DFT results

NbCoP (10-10) (space group P-62m), 5.2 Å thick film by PBEsol+DMFT -> calculated band gap Eg 0.00 eV
LaPo (space group Fm-3m) by r²SCAN -> a-axis length 6.646 Å, crystal density 7.870 g cm⁻³, mean distance to the closest neighbouring atom 3.323 Å, mean Po–neighbor distance (6 nearest neighbors) 3.323 Å
Sc5Ge3 (space group P6_3/mcm), substitutional vanadium on the Ge site, 1 out of 12 by r²SCAN -> substitution energy E_sub 3.50 eV
Nb4InSiC2 (space group P-6m2), neutral Nb-on-In antisite, 32-atom cell, from the pure elements by HSE (remark: doubtful: it includes the strain energy of another functional's geometry) -> E_f 0.76 eV
RhCu4Zn5 (space group P4/mmm) by MACE-MPA-0 (machine-learned potential) -> Hill-averaged shear modulus GH 42.86 GPa, E_VRH 115.0 GPa, C11 141.4 GPa, C12 113.3 GPa, C13 109.0 GPa, C33 140.4 GPa
Si2CSn (space group Fmm2), (100) surface, 5.5 Å film by LDA -> electron affinity χ 4.71 eV
face-centered cubic Pd (311), 8.2 Å thick film by GGA-PBEsol -> workfunction 5.12 eV; vs lab value: Pd (Fm-3m): work function 5.22 eV (polycrystal, photoelectric effect)
NaGaSi (space group P-3m1) by r²SCAN -> a-axis length 4.095 Å, unit-cell parameter c 9.367 Å
Pb3SnSe4 (100) (space group I4/mmm), 9.1 Å thick film by HSE (remark: doubtful: it includes the strain energy of another functional's geometry) -> surface energy 0.23 J m⁻²
Zr2SSeTe2 (space group Pm), free-standing 2D crystal, 3-layer slab by r2SCAN+rVV10+SOC -> calculated band gap Eg 0.00 eV
Ru5Ir6Co (space group Immm) by GGA-PBEsol -> polycrystalline P-wave velocity 6.124 km/s, isotropic aggregate VS 3.646 km/s, θD from the mean sound velocity 505.3 K
UCuO4 (010) (space group P2_1/c), 9.9 Å thick film by r²SCAN -> workfunction 6.23 eV